Computed values

Compound & System & Theory & Remark & Initial-state chemical shift of the In 1s binding energy from its mean in the defect-free film [eV] & Initial-state ΔBE(In 1s) vs. the same atom without the defect [eV] \\
\hline
amorphous In-Zn oxide (In:Zn = 1:1) & In atom (bonded to 5 O; 3.97 Å from the defect) at interstitial H (charge -1; as H on metal; nearest metals Zn at 1.7 Å, Zn at 1.8 Å, In at 2.2 Å, Zn at 3.3 Å and Zn at 3.3 Å) & r2SCAN & not checked against measurements; a learned potential made the glass; usually not the lowest form at this charge; includes a lasting rearrangement of the glass; without the cell's charged background, about 0.2 eV higher per unit of positive charge; with the core hole its sign may differ & -0.13 & -0.34 \\
amorphous In-Ga-Zn-O (In:Ga:Zn = 4:1:1) & In atom (bonded to 6 O; 3.77 Å from the defect) at an O vacancy holding two H (charge +2; as one H on metal and a hydroxyl; the missing O was bonded to 3 In and 1 Zn; nearest metals Zn at 1.9 Å, In at 2.1 Å, In at 2.2 Å, In at 2.4 Å and In at 3.6 Å) & r2SCAN & not checked against measurements; a learned potential made the glass; without the cell's charged background, about 0.2 eV higher per unit of positive charge; with the core hole its sign may differ & 0.71 & 0.56 \\